1. Pb5CdS6 in P-3m1, at 2 GPa: PBEsol cell volume per atom 23.9 Å³/atom
2. orthorhombic Al2GaPd3Zr3 in Ama2: SevenNet-l3i5 (machine-learned potential) (remark: doubtful: it relaxed to a cell whose proportions differ from the given one's by over 8%) highest Gamma-point phonon wavenumber of the calculated cell 284.7 cm^-1, E_rel (reference: Amm2 ordering, 33% unlike pairs) 0.598 meV atom⁻¹
3. AgZrNO in P4/mmm, at 5 GPa: revTPSS calculated bandgap 0.00 eV
4. cubic AlCrHfRu in F-43m, +2.4% (111) biaxial strain, out-of-plane dimension fixed: HSE06 maximum atom-resolved spin moment 3.464 μ_B
5. orthorhombic CuNiW in Cmmm: LDA average DOS within approximately ±0.2 eV of the Fermi level 0.880 states/eV per atom
6. Pt7Al in Fm-3m: MACE-MPA-0 (machine-learned potential) (remark: without LO-TO splitting) maximum zone-center phonon frequency (no LO-TO splitting) 199 cm^-1
7. hexagonal Al2MnSn in P63/mmc: RPA@r²SCAN (remark: doubtful: it includes the strain energy of another functional's geometry) enthalpy of formation 0.00 eV per atom
8. tetragonal GaKS2 in I-42d: PBEsol bulk modulus B 32 GPa
9. tetragonal AuTiZn2 in P4/mmm: MACE-MPA-0 (machine-learned potential) cell volume per atom 16.0 Å³/atom
10. tetragonal FeGe2MnZr in I-4m2, under an applied pressure of 6 GPa: r2SCAN net magnetization 0.97 μ_B/atom
11. trigonal Ag3Co2Ru in P3m1: r2SCAN net magnetization 0.85 μ_B/atom
12. hexagonal PtSnU in P-62m, uniaxially strained by +1.5% along [1-100]: AM05+SOC average DOS within approximately ±0.2 eV of the Fermi level 2.199 states/eV per atom, maximum atom-resolved spin moment 1.881 μ_B, largest orbital moment magnitude on any atom 2.685 μ_B
13. cubic Ag3HfLiTe4 in P-43m: HSE06 enthalpy of formation -0.63 eV per atom
14. monoclinic Ga2SeTe3Zn in C2: r2SCAN enthalpy of formation -0.53 eV per atom
15. orthorhombic B6Nb5 in Cmmm, uniaxially strained by +1.5% along [010]: r2SCAN longest B bond length in the first coordination shell 1.878 angstrom, average transverse strain -0.310 %
16. rhombohedral LiO6Pb2Sc in R3: N12-SX calculated Eg^dir 2.294 eV
17. hexagonal GaHNaSb in P63mc: DSH photon energy at which the absorption coefficient reaches 10 μm⁻¹ 2.412 eV, reflectivity at 589 nm 30.05 %, RI at 589 nm 3.417, optical constant k at λ = 589 nm 0.173, RI at 193 nm 1.732, optical constant k at λ = 193 nm 2.108
18. triclinic Cl8KNa2Pb2 in P-1: SOGGA (remark: doubtful: the average over energy may be far from the value at the Fermi level itself, and can even change the other way) average DOS within approximately ±0.4 eV of the Fermi level 0.306 states/eV per atom
19. monoclinic Ni7RuSi8 in Cm: PET-OMat-S (machine-learned potential) lowest Γ-point phonon frequency excluding acoustic modes (imaginary reported as negative) 51.13 cm^-1
20. monoclinic Ag4Pd2Ti in C2/m, under an applied pressure of 10 GPa: r2SCAN unit-cell edge length a 9.232 angstrom, cell length b 3.723 angstrom, lattice parameter c 6.271 angstrom, calculated density 10.73 g cm⁻³, average nearest-neighbor distance 2.678 angstrom, minimum distance from Ti to its nearest neighbors 2.636 angstrom
21. tetragonal CO2 in P42/mnm, under an applied pressure of 3 GPa: MVS electron effective mass 0.75 m₀
22. K2ScTlI6 in R3: PBEsol cell volume per atom 42.9 Å³/atom
23. trigonal CsF6ScZn in P312: PBEsol bulk modulus B 33 GPa
24. Lu2Ni8ZnAu in P-4m2: PBEsol enthalpy of formation -0.41 eV per atom